Calculated properties

With PBE, we obtain for a tetragonal BaZn2Ga2(100) slab in P4/nmm (4.5 Å film) a N(E) within ~0.2 eV of EF of 0.604 states/eV per atom.